Simulation summary

| Compound | System | Theory | Remark | Thermochemical threshold at 0 K [eV] |
|---|---|---|---|---|
| the gas-phase dissociative ionization e⁻ + RuCl3(OH) → RuCl2(OH) + Cl⁺ + 2 e⁻ | - | CCSD(T)//ωB97X-D3(BJ) | not checked against measurements; some of this molecule's thresholds have a large triples correction; a ground state's spin is unsure | 15.44 |
| gas-phase dissociative electron attachment e⁻ + AlH2(NEtMe2) → AlH(NEtMe2) + H⁻ | - | PBE0-D3(BJ)//ωB97X-D3(BJ) | not checked against measurements | 1.94 |
| the gas-phase ion-pair formation e⁻ + GaH2(SiMe3) → GaH2⁻ + SiMe3⁺ + e⁻ | - | ωB97M-V//ωB97X-D3(BJ) | not checked against measurements | 7.85 |
| gas-phase ion-pair formation e⁻ + nHexNH2 → NH2CH2CH2CH2CH2⁺ (rearranged) + C2H5⁻ + e⁻ | parent molecule: hexylamine | ωB97M-V//ωB97X-D3(BJ) | not checked against measurements | 9.06 |
| the gas-phase dissociative electron attachment e⁻ + InMe(OH) → InMe⁻ + OH | - | B2GP-PLYP-D3(BJ)//ωB97X-D3(BJ) | not checked against measurements | 2.31 |
| the gas-phase dissociative ionization e⁻ + CFCl2I → CCl2I + F⁺ + 2 e⁻ | - | ωB97M-V//ωB97X-D3(BJ) | - | 21.88 |
| gas-phase dissociative electron attachment e⁻ + Ta(NtBu)Br3 → Ta(NtBu)Br2 + Br⁻ | - | r2SCAN-D4//ωB97X-D3(BJ) | not checked against measurements | 0.99 |
| gas-phase dissociative electron attachment e⁻ + SiEtF2 → SiF2⁻ + C2H5 | - | CCSD(T)//ωB97X-D3(BJ) | not checked against measurements | 1.34 |
| gas-phase dissociative ionization e⁻ + PbMe4 → PbMe3 + CH3⁺ + 2 e⁻ | - | ωB97M-V//ωB97X-D3(BJ) | not checked against measurements | 12.21 |
| the gas-phase ion-pair formation e⁻ + Htriaz → triaz⁺ + H⁻ + e⁻ | parent molecule: 1,3-diisopropyltriazene, triaz: the neutral radical of the 1,3-diisopropyltriazenido ligand | B2GP-PLYP-D3(BJ)//ωB97X-D3(BJ) | not checked against measurements | 9.64 |
| gas-phase dissociative ionization e⁻ + Ta(NtBu)(NH2)3 → Ta(NtBu)(NH2)2⁺ + NH2 + 2 e⁻ | - | ωB97M-V//ωB97X-D3(BJ) | not checked against measurements | 10.77 |
| the gas-phase dissociative electron attachment e⁻ + CrOCl4 → CrCl4 + O⁻ | - | ωB97M-V//ωB97X-D3(BJ) | not checked against measurements; spin-contaminated | 0.36 |
| gas-phase dissociative electron attachment e⁻ + Hf(OiPr)3 → Hf(OiPr)2⁻ + OiPr | - | r2SCAN-D4//ωB97X-D3(BJ) | not checked against measurements | 4.79 |
| dissociative electron attachment to gas-phase AsH(NH2) yielding As(NH2)⁻ + H | - | B2GP-PLYP-D3(BJ)//ωB97X-D3(BJ) | not checked against measurements | 2.17 |
| the gas-phase dissociative ionization e⁻ + nBuSH → nBu⁺ (rearranged) + SH + 2 e⁻ | parent molecule: 1-butanethiol | ωB97M-V//ωB97X-D3(BJ) | not checked against measurements | 10.10 |
| dissociative electron attachment to gas-phase TeHCl yielding TeCl⁻ + H | - | PBE0-D3(BJ)//ωB97X-D3(BJ) | not checked against measurements | 0.24 |